compound; symmetry; theory; lattice constant a [Å]; lattice constant c [Å]; density [g/cm³]; mean distance to the nearest neighbour [Å]
LaIn2BO6; R32, rhombohedral; PBE; 5.394; 15.67; 5.996; 1.848